Calculated properties

Formula; Space group; Functional; Result
Co2IrNi5; Immm, No. 71; r²SCAN; "states at Fermi level with spin-orbit coupling 1.12 per eV per atom; cohesive energy with spin-orbit coupling 4.74 eV/atom"
Ba2Bi3Sn; Pnma, No. 62; r2SCAN+rVV10; states at Fermi level with spin-orbit coupling 0.40 per eV per atom
BiCSc4Si; Cmcm, No. 63; r²SCAN; states at Fermi level with spin-orbit coupling 0.70 per eV per atom
Cu4Sn4Tm3; Immm, No. 71; r²SCAN; states at Fermi level with spin-orbit coupling 0.19 per eV per atom
AuBa4Si22; Ama2, No. 40; r²SCAN; states at Fermi level with spin-orbit coupling 0.46 per eV per atom
BBa2Pt6Sn; R-3m, No. 166; r²SCAN; states at Fermi level with spin-orbit coupling 0.27 per eV per atom
Ag2KSb2; C2/m, No. 12; r2SCAN+rVV10; states at Fermi level with spin-orbit coupling 0.29 per eV per atom
PdSnTm; Pnma, No. 62; r²SCAN; states at Fermi level with spin-orbit coupling 0.39 per eV per atom
Bi2CaCu2O4Te2; I4/mmm, No. 139; r2SCAN+rVV10; states at Fermi level with spin-orbit coupling 0.26 per eV per atom
MgSc3Hf2N6; C2/m; r²SCAN; "states at Fermi level with spin-orbit coupling 0.13 per eV per atom; cohesive energy with spin-orbit coupling 6.54 eV/atom"
Ag13Au3; Amm2, No. 38; r²SCAN; states at Fermi level with spin-orbit coupling 0.24 per eV per atom
AuPZr3; Cmcm, No. 63; r²SCAN; states at Fermi level with spin-orbit coupling 0.81 per eV per atom
IrPd2Sb6; P-31m, No. 162; r²SCAN; states at Fermi level with spin-orbit coupling 0.38 per eV per atom
NbAuZn; P4/nmm; r²SCAN; states at Fermi level with spin-orbit coupling 0.36 per eV per atom
HfNbSn4; I4/mcm, No. 140; r²SCAN; states at Fermi level with spin-orbit coupling 0.59 per eV per atom
La4Mg5Sn6; Cmc21, No. 36; r²SCAN; states at Fermi level with spin-orbit coupling 0.09 per eV per atom